Q: What does DFT-PBEsol give for the band of the O-H stretch of weakly hydrogen-bonded OH bonded to Ga (one mode per cell) at the reacting site before the step O-H* + AlMe3 → O-AlMe2* + CH4 on amorphous InGaZnO$_{4}$ surface with 6.9 OH groups per nm² (lateral cell size 1.2 nm²) (remark: not checked against measurements; one small patch, and a learned potential made the glass)?
A: The surface-normal component of the infrared intensity per cell is 0.0 km/mol.

Task: estimate the DFT-PBEsol result for the band of the bend of OH bonded to Hf and Zr (mixed with the Zr-O stretch of OH bonded to Hf and Zr; the 3rd highest in wavenumber of 3 such; one mode per cell) at the reacting site after the step Zr-O-H* + HfCl4 → Zr-O-HfCl3* + HCl (earlier: ZrCl4 binds at O-H and loses Cl as HCl, then H2O replaces the grafted group's Cl with OH, releasing HCl (three times)) on (101) surface of α-cristobalite SiO$_{2}$ with 4.9 Q³ silanols/nm² (lateral cell size 1.6 nm²) (remark: not checked against measurements; the product may have lower forms; rough, from few k-points).
Answer: total in-plane IR intensity per cell (both components added) 160 km/mol

Q: What does rev-vdW-DF2 give for the band of the Hf-N stretch of N bonded to two C and Hf (mixed with the rock of CH3 bonded to N; 2 modes per cell) at the reacting site after the step N-H* + Hf(NMe2)4 → N-Hf(NMe2)3* + HNMe2 on β-Si$_{3}$N$_{4}$(10$\bar{1}$0) with 4.5 NH$_{2}$/nm² and 4.5 NH/nm² (lateral cell size 1.3 nm²) (remark: not checked against measurements; the product may have lower forms; less sure, as it couples to atoms that were held)?
A: The surface-normal component of the infrared intensity per cell is 9.9 km/mol.

Q: What does DFT-PBEsol give for the band of the antisymmetric deformation of CH3 bonded to C (the lower in wavenumber of 2 such; one mode per cell) at the reacting site after the step AlMe2(OiPr) → AlMe(OiPr)* + Me* on bare Ru(0001) (1.0 nm² cell) (remark: not checked against measurements; the product may have lower forms)?
A: The surface-normal component of the infrared intensity per cell is 0.4 km/mol.

Q: What does rev-vdW-DF2 give for the band of the Hf-O stretch of O bonded to Hf and Si (the higher in wavenumber of 2 such; one mode per cell) at the reacting site after the step O-H* + SiH3(NSi2H6) → O-SiH3* + disilazane on hydroxylated ($\bar{1}$11) surface of monoclinic HfO$_{2}$ with 2.3 terminal OH/nm² and 2.3 bridging OH/nm² (lateral cell size 1.3 nm²) (remark: not checked against measurements; the product may have lower forms)?
A: The surface-normal component of the infrared intensity per cell is 17 km/mol.

Q: What does DFT-PBEsol give for the band of the symmetric Co-Mo stretch of Mo bonded to Cl, four Co and two O (mixed with the motion of the slab's own bonds; one mode per cell) at the reacting site after the step MoO2Cl2 → MoO2Cl* + Cl* on bare Co(0001) surface (lateral cell size 0.8 nm²) (remark: not checked against measurements; the product may have lower forms; less sure, as it couples to atoms that were held)?
A: The surface-normal component of the infrared intensity per cell is 0.0 km/mol.

Task: estimate the rev-vdW-DF2 result for the band of the Si-H stretch of SiH bonded to Ge and two Si (one mode per cell) beside the reacting site before the step SiH3CH3(g) → SiH2CH3* + H* (at two bonded surface atoms (bare Ge and bare Ge)) on otherwise H-covered Si(110) (1.3 nm² cell) (remark: not checked against measurements).
Answer: surface-normal component of the infrared intensity per cell 10 km/mol